DFT results

Pd3Pt4Ir (I4/mmm), (100) face, 9.7 Å thick layer; HSE06 (remark: doubtful: it includes the strain energy of another functional's geometry); surface energy: 2.02 J/m2
AlAgYCa (F-43m); HSE12; density of states within about 0.4 eV of the Fermi level: 0.390 states/eV per atom
GeSeTe (P3m1), 2D form, number of layers: 1; r2SCAN+rVV10; density of states within about 0.2 eV of the Fermi level: 0.437 states/eV per atom
WNi3Pt3Cu5 (Cm); SevenNet-l3i5 (machine-learned potential); bulk modulus: 194 GPa
Cu3Ni3S8 (R-3m), neutral Ni vacancy, 28-atom supercell, elemental reference states; PET-OMat-S (machine-learned potential); defect formation energy: 2.92 eV
TiTa2NbC4 (I-4m2), (100) surface, 8.8 Å film; HSE06; work function: 3.46 eV
RuPt2Al4 (R-3m), (0001) surface, 13.7 Å film; PET-MAD-S 1.6 (machine-learned potential); surface energy: 1.65 J/m2
PtIr6Fe (P4/mmm), neutral Fe vacancy, supercell of 32 atoms; rMS-RPBEl (remark: doubtful); net spin moment of the cell: 7.839 μB
InAu2SnBi (C2/m), (010) surface, 4.4 Å film; HSE06 (remark: doubtful: it includes the strain energy of another functional's geometry); surface energy: 0.42 J/m2
AlB2-type yttrium disilicide; WC; density of states within about 0.4 eV of the Fermi level: 0.530 states/eV per atom
Al3Rh2Nb (P4/mmm), (110) face, 8.3 Å thick layer; PET-OMat-S (machine-learned potential); surface energy: 1.71 J/m2
Al4Ga2La (Cmmm), (100) face, 4.2 Å thick layer; LDA; work function: 4.19 eV
TlHBr2, (100) film, about 7 Å thick (on the ordered crystal's own axes), with I for the outermost Br; WC; electron affinity: 3.25 eV
Co3Ni (Pm-3m); GGA-PBEsol; volume: 10.4 Å³/atom
IrCs3O4 (I4/mmm), N on the O site, 1 out of 16; r²SCAN; net spin moment of the cell: 7 μB; largest spin moment on one atom: 0.786 μB
In5ZnRh2 (P4_2/m), (001) face, 3.6 Å thick layer; GGA-PBEsol; surface energy: 1.32 J/m2